{"formula": "In2GaP2As", "sg": "Cm, monoclinic", "case": "(010) surface plane, 10.2 Å film", "xc": "DFT-PBEsol", "surface energy [J/m²]": 0.65}
{"formula": "ZrCu2Si2", "sg": "I4/mmm, tetragonal", "xc": "DFT-PBEsol", "lowest optical phonon at the zone centre (negative if imaginary) [cm⁻¹]": 150.8}